formula  symmetry  system  method  κ-weighted median phonon group velocity for transport along the least conductive direction [km/s]  τ_median of heat carriers along the axis of smallest κ [ps]
Mo2S2SeTe  P3m1  at a temperature of 600 K  r2SCAN+rVV10  1.4  50